Simulation summary

Compound & Symmetry & Functional & Minimum magnesium–arsenic bond distance d_min [angstrom] & Minimum magnesium–bismuth bond distance d_min [angstrom] & Minimum rubidium–bismuth bond distance d_min [angstrom] \\
\hline
RbMg4Bi2As & P4/mmm, tetragonal & r2SCAN+rVV10 & 2.86 & 2.86 & 3.92 \\